Computed values

HSE06 at r2SCAN's lattice run on rutile germanium(IV) oxide, H–vacancy complex (H_i–V_O), q = +1, C2v (remark: the H fills the vacancy) finished: average distance between the defect H atom and 2 neighboring Ge atoms = 1.849 Å